DFT results

## tetragonal Co2Fe2Mn (I4mm, #107)
LDA results
D_calc: 9.755 g/cm3
average nearest-neighbor distance: 2.374 Å
a-axis lattice constant: 2.386 Å
cell parameter along the c axis: 17.02 Å
average Mn-site bond length (12 nearest neighbors): 2.393 Å